DFT results

crystal  symmetry  method  mean atomic volume [Å³ per atom]
Cs2RbAlF6  Fm-3m, no. 225  PBEsol  18